GaIr2W (space group P4/mmm, #123), (110) facet, 10.0 Å thick film; r2SCAN; workfunction: 4.78 eV
Sc2AsTe (space group R-3m, #166), (11-20) facet, 13.8 Å thick film; PBEsol; workfunction: 3.62 eV
CoTi, film, in (001) orientation,, around 8 angstroms thick, outermost cobalt swapped out for nickel; r2SCAN; workfunction: 4.25 eV
Mg6Si2N (space group Fm-3m), (111) surface, 4.9 Å film; BEEF-vdW; workfunction: 3.70 eV